[r²SCANh] Ba8Sr8ThTi15O48 (Imm2): calculated electronic band gap Eg with SOC included = 3.13 eV, mass density = 5.72 g/cm³, formation energy with respect to competing phases = 41 meV per atom
[r²SCANh] ScGa15As12P4 (R3m): calculated electronic band gap Eg with SOC included = 1.83 eV, mass density = 4.91 g/cm³, formation energy with respect to competing phases = 59 meV per atom